First-principles data

Compound; Symmetry; experiment; Theory; Remark; Bulk modulus B_0 [GPa]
Ag9NTe3; Pm-3m; -; PET-MAD-S 1.6 (machine-learned potential); -; 62
GaFeVC; P-3m1, No. 164; -; MACE-MPA-0 (machine-learned potential); -; 168
Ti4Ta3; I4/mmm, No. 139; -; r2SCAN; doubtful: it relaxed to a cell whose proportions differ from the given one's by over 8%; 141
Sn4Ru3; R-3m, No. 166; -; SevenNet-l3i5 (machine-learned potential); -; 117
NpH3; P-3m1, No. 164; -; MACE-MPA-0 (machine-learned potential); doubtful; 76
Li; I4/mmm; Li (phase not stated): bulk modulus = 12 GPa (195 K, cubic, from single-crystal elastic constants); BLYP; -; 14
Fe9PdCo2; P4/mmm, No. 123; -; EAM (force field); -; 181
LaClAt2; R3m, No. 160; -; PET-MAD-S 1.6+D3(BJ) (machine-learned potential); -; 19
Ga2InZn3Pt8Ti2; I4/mmm, No. 139; -; PET-OMat-S (machine-learned potential); -; 169
In3Rh2Fe; P4/mmm, No. 123; -; PBEsol; not the ground state; 139
AlMn2CrB4; Pmmm, No. 47; -; MACE-MPA-0 (machine-learned potential); -; 249
Al4NiAgRu2; P4mm, No. 99; -; PET-OMat-S (machine-learned potential); -; 141
InPd2Ce; Fm-3m, No. 225; -; SevenNet-0 (machine-learned potential); doubtful: the cell is unstable against strain in DFT; 99
Mg4Na2KCsAs4; I4mm, No. 107; -; PET-OMAD-S (machine-learned potential); -; 22
Ta2HgO6; P42/mnm, No. 136; -; r2SCAN; -; 200
Ag5Cr; C2/m, No. 12; -; SevenNet-0 (machine-learned potential); -; 89
Al2Cu3Nb; P63/mmc, No. 194; -; SevenNet-0 (machine-learned potential); -; 140
Rh3Ni5; I-4m2; -; MACE-MPA-0 (machine-learned potential); -; 217
Ge2ZrTiO6; Pm; -; MACE-MPA-0 (machine-learned potential); -; 90
AlMg2NaSe4; I-42m, No. 121; -; r2SCAN; -; 43
PtCdBa; P4/nmm, No. 129; -; PET-MAD-S 1.6 (machine-learned potential); -; 43
CaSrBa2Te4; P2/m, No. 10; -; r2SCAN; -; 34
ZnCaPH; P63mc, No. 186; -; SevenNet-l3i5 (machine-learned potential); -; 63
BiIn2Se; P4/mmm, No. 123; -; HSE06; -; 53